Calculated properties

HSE06 hybrid DFT gives Si_N (site 1 of 3) in Al5InN3P3 in P3m1, #156 (1 out of 12) a N(E) within ~0.4 eV of EF of 0.038 states/eV per atom.

HSE06 hybrid DFT predicts that SnSeTe in Pnma, #62 has a N(E) within ~0.4 eV of EF of 0.176 states/eV per atom.